Computed values

- LaYTl2Te3S (Pm, monoclinic): hybrid DFT (HSE06) (remark: doubtful: it includes the strain energy of another functional's geometry) formation energy referenced to the P2/m phases of LaYTl2S4 and LaYTl2Te4 17.35 meV/atom